First-principles data

compound	system	functional	S² expectation value at an internuclear distance of 0.9 Å	S² expectation value at an internuclear distance of 1 Å	S² expectation value at an internuclear distance of 1.1 Å	S² expectation value at an internuclear distance of 1.2 Å	S² expectation value at an internuclear distance of 1.3 Å	S² expectation value at an internuclear distance of 1.4 Å
single gas-phase pair of neutral Te and Pb atoms	lowest unrestricted SCF solution located	scalar-relativistic r2SCAN	0.33	0.00	0.00	0.00	0.00	0.00